First-principles data

At the ωB97M-V//r2SCAN+rVV10 level, the reaction O-H* + Mo(MeCp)(CO)2(NO) → O-Mo(CO)2(NO)* + MeCpH (Mo(MeCp)(CO)2(NO) = dicarbonyl(methylcyclopentadienyl)(nitrosyl)molybdenum) on amorphous SiO2 with 4.1 OH per 100 Å² of surface (simulation cell cross-section 1.45 nm²) (remark: r2SCAN+rVV10 missed its lab check on barriers; one patch of a glass that a learned potential made; the slab has a lower form) shows an activation energy from the adsorbed state of 2.08 eV and an apparent barrier (transition state vs. separated reactants) of 0.74 eV.